When Si on As's site in AlAsO4 (P3121) is calculated with DFT-HSE06 (remark: further charges may be stable), the (0/-1) charge transition level above the VBM is 1.80 eV and the (0/-1) charge transition level below the CBM is 4.48 eV.
When Al on Mg's site in Y2MgSe4 (Fd-3m) is calculated with DFT-HSE06, the (+1/0) charge transition level above the VBM is 2.13 eV and the (+1/0) charge transition level below the CBM is 0.04 eV.
When O vacancy in LaSbO4 (P21/c) (site 4e at 0.09 0.12 0.33) is calculated with DD-RSH-CAM (remark: further charges may be stable), the (+2/0) charge transition level above the VBM is 3.84 eV and the (+2/0) charge transition level below the CBM is 2.72 eV.
When the hydrogen interstitial (H_{i}) in thoreaulite (O6SnTa2) is calculated with DFT-HSE06, the (+1/-1) charge transition level above the VBM is 2.48 eV and the (+1/-1) charge transition level below the CBM is 0.55 eV.
We ran DFT-r2SCAN on a defect pair of a vacancy on the indium sublattice and substitutional oxygen on the phosphorus site (V_{In}–O_{P}) in indium phosphide (remark: O_P–v_In(+4) can rearrange into a lower defect; the host may rearrange around O_P–v_In(+4); O_P–v_In(+2) can rearrange into a lower defect; O_P–v_In can rearrange into a lower defect; the host may rearrange around O_P–v_In(+2); at or just beyond a band edge in HSE06) and found that its (+4/+2) charge transition level above the VBM is -0.35 eV.
We ran DFT-HSE06 on substitutional phosphorus on the selenium site (P_{Se}) in GeLiSe2 (#2) (Wyck. 2i, x/a = 0.29, y/b = 0.78, z/c = 0.4) and found that its (0/-1) charge transition level above the VBM is 0.70 eV and its (0/-1) charge transition level below the CBM is 1.36 eV.
We ran DD-RSH-CAM on Cr on Sc's site in Li2ScIO6 (R3) and found that its (+3/+2) charge transition level above the VBM is 0.06 eV, its (+3/+2) charge transition level below the CBM is 6.46 eV, its (+2/+1) charge transition level above the VBM is 1.04 eV, its (+2/+1) charge transition level below the CBM is 5.48 eV, its (+1/0) charge transition level above the VBM is 1.17 eV and its (+1/0) charge transition level below the CBM is 5.35 eV.
When Cu vacancy in Cu2MgSnS4 (I-42m) is calculated with DD-RSH-CAM, the (0/-1) charge transition level above the VBM is 0.11 eV and the (0/-1) charge transition level below the CBM is 1.96 eV.